First-principles data

Formula; System; Theory; Remark; ⁷¹Ga quadrupolar coupling constant C_Q [MHz]
a-InGaZnO4 at a low density of 4.75 g/cm³; "Ga atom (bonded to 4 O; 3.59 Å from the defect) at an O vacancy holding two H (charge +2; as one H on metal and a hydroxyl; the missing O was bonded to 2 In, 1 Ga and 1 Zn; nearest metals Ga at 1.9 Å, In at 2.2 Å, In at 2.6 Å, Zn at 2.6 Å and Zn at 3.5 Å)"; HSE06 on r²SCAN geometries; "such values missed their lab check; a learned potential made the glass; the sign means little, as η is near 1"; -20.5